First-principles data

With PBEsol + harmonic transition-state theory on rescaled r²SCAN geometries and vibrations, we obtain for interstitial Ar (Ar(i)) diffusion in ZrSi2 (zirconium disilicide) (Cmcm, orthorhombic) (in its stable configuration Ar displaces Si and occupies its site, along [100], where diffusion is fastest) (remark: not checked against measurements; the small cell strains the saddle, raising its energy; one saddle of the network is mostly a move of host atoms, with an assumed prefactor; most of the impurity would be trapped at vacancies, so a measured diffusivity would be lower; reaching this path from the most stable site may cost more) a log10 of the diffusivity in m²/s (100 °C) of -17.6, a log10 of the diffusivity in m²/s (400 °C) of -12.9, a log10 of the diffusivity in m²/s (800 °C) of -10.8, an activation energy of diffusion (Arrhenius slope at 400 °C) of 0.77 eV and a log10 of the diffusion prefactor D0 in m²/s (400 °C) of -7.1.